formula; symmetry; system; functional; remark; result
the reaction Rh(MeCp)(chd)* → Rh(chd)* + (MeCp)* on Rh(111) precovered with 5.7 NH per nm²; -; 1.57 nm² cell, chd: 1,3-cyclohexadiene; harmonic transition-state theory on RPBE//rev-vdW-DF2; "the barrier may be far too high, as the path may not begin at the reactant's lowest pose; DFT didn't follow the whole path; may be too fast, as any rise to the separated fragments isn't counted; the reactant is unbound in this method, so this means little"; "log10(kf/s⁻¹) at 200 °C -15.0; log10(kf/s⁻¹) at 300 °C -10.3; log10(kf/s⁻¹) at 400 °C -7.0"
a-InGaZnO4 at a low density of 4.75 g/cm³; -; "O atom (neighbours Ga at 1.82 Å (which has 4 O), Zn at 1.98 Å (4 O), In at 2.15 Å (3 O); 3.28 Å from the defect) at an O vacancy holding one H (charge 0; as H on metal; the missing O was bonded to 1 Ga and 2 Zn; nearest metals Ga at 1.7 Å, Zn at 2.8 Å, Zn at 2.8 Å, In at 3.0 Å and In at 3.6 Å)"; LAK on r2SCAN geometries; "a learned potential made the glass; this form is never the stable one in HSE06"; "s-orbital spin population in the atom's PAW sphere 0.007 electrons; p-projected spin density integrated over the atomic PAW sphere 0.074 electrons"
hydroxylated α-cristobalite SiO2(101) (single silanols, 4.9 OH/nm²); -; "reaction O-Zr(NMe2)3* + H2S → O-Zr(NMe2)2(SH)* + HNMe2 (co-reactant's ligand exchange; following O-H* + Zr(NMe2)4 → O-Zr(NMe2)3* + HNMe2; the grafted Zr is bonded to one O and one OH of the surface), periodic cell with a 1.63 nm² cross section"; rev-vdW-DF2//r2SCAN+rVV10; "r2SCAN+rVV10 missed its lab check on barriers; the starting surface has a lower form"; "activation energy from the adsorbed state 0.27 eV; barrier height measured from the separated reactants -0.24 eV; transition-state energy relative to the adsorbed products 0.76 eV; effective activation barrier E_eff (maximum height of any state above any preceding state, desorption included) 0.94 eV"
wurtzite AlN; P63mc; Li on Al's site next to Mg on Al's site, charge -1, spin 1, about Cs symmetry, nucleus: Li with 4 N at 1.92 to 2.23 Å, part of the defect, 2.15 Å from the atom with the most spin; r2SCAN on HSE06 geometries; -; "⁷Li isotropic hyperfine coupling constant -8.70 MHz; anisotropic ⁷Li hyperfine constant b (A∥ = a + 2b) -1.59 MHz; CQ(⁷Li) 0.37 MHz; ∫(ρ↑ − ρ↓) dV over the atom's Voronoi cell 0.063 electrons"